## Pd$_2$K$_5$As$_2$ (#63), wavelength: 633, thickness: 10
r2SCAN+rVV10 results
b*: -4
C* (CIE L*C*h): 5
solar absorption efficiency of a flat surface: 70 %
daylight transmittance at a film thickness of 10 nm: 61 %
photon-energy span of the hyperbolic band: 0.48 eV
reflectivity difference ΔR between polarisations at λ = 633 nm: 5 points